1. perovskite-type SrHfO3 in which silicon replaces 1 of the hafnium atoms in 8 formula units, space group R-3, zero stress: DFT-PBEsol (remark: not checked against measurements) calculated energy band gap 4.0 eV
2. clean (0001) facet of Ru, reaction Ru(chd)(CO)3 → Ru(chd)(CO)3* (between the inhibitors; Ru(chd)(CO)3 = tricarbonyl(1,3-cyclohexadiene)ruthenium) at a full inhibitor layer of trimethoxy(propyl)silane (bound by Si(nPr)(OMe)3 → SiC6H15O3* + ½ H2; 1.9 per nm²), 1.57 nm² surface unit cell: optB88-vdW//r²SCAN+rVV10 (remark: not checked against measurements; the inhibitors move aside, over an unknown barrier; the top may be a constrained point on the way into the layer) apparent barrier (transition state vs. separated reactants) 0.57 eV, activation barrier relative to the adsorbed state 1.40 eV
3. β-Si3N4(0001) with OH and NH coverages of 6.0 and 6.0 nm⁻², etch step (*N)2(*NH)Si(OH) + HF(g) → (*N)2SiF(OH)···*NH2 (HF adding across the Si-N back bond (to *NH), with a neighbouring group of the surface as the proton's relay), 1.50 nm² supercell: RPBE//r²SCAN+rVV10 (remark: r2SCAN+rVV10 missed its lab check on barriers; the surface is metastable, as it has a lower form) Ea (from the adsorbed state) 1.33 eV, E(TS) − E(separated reactants) 1.12 eV, reverse activation energy 0.14 eV
4. RhCl(CO)* → RhCl* + CO* on Rh(111) precovered with 7.9 O atoms/nm², 1.01 nm² surface supercell: optB88-vdW//rev-vdW-DF2 (remark: the same calculation in rev-vdW-DF2 missed its lab check on clean surfaces' barriers; the layer rearranges into a higher form than its reference, and a lower one may exist; the barrier may be too high, as the path starts above the reactants' lowest state; the search may have missed a lower arrangement of the layer) ETS − EIS, with the adsorbed reactant as initial state 1.02 eV, ETS − E(separately adsorbed products) 0.79 eV
5. SiCl2F adsorbed on Ni/Si-terminated NiSi(111): RPBE//rev-vdW-DF2 (remark: the same calculation in rev-vdW-DF2 missed its lab check) formation energy relative to HF(g), SiH4(g), HCl(g) and H2(g) -3.00 eV
6. an extra C atom in amorphous Ta2N, in one cell, at the most stable site, with nearby atoms Ta 2.12, Ta 2.16, Ta 2.18, Ta 2.20, Ta 2.27, Ta 2.42 Å away, without zero-point energy: PBEsol on rescaled r²SCAN geometries (remark: not checked against measurements; a learned potential made the glass) solution energy at the most stable site (per atom, from diamond) -1.08 eV
7. InGaZnO4 (R3m) with [Zr_Ga] = 4.9×10²⁰ cm⁻³ (4% of all Ga sites), Ga/Zn layer-ordered crystal, periodic neutral dopants, pristine r2SCAN cell, no SOC: TASK on r²SCAN geometries (remark: the same calculation in HSE06 missed its lab check) calculated dopant-induced band-gap change ΔEg between host-derived band edges 0.025 eV
8. one excess Be atom in hydrogenated a-SiCN at 39 at.% H, averaged over cells with only the lowest-energy site of each counted: r²SCAN+rVV10 on r²SCAN geometries (remark: not checked against measurements; the glass is a bond-switching model) (2+/0) transition level above the valence band 0.91 eV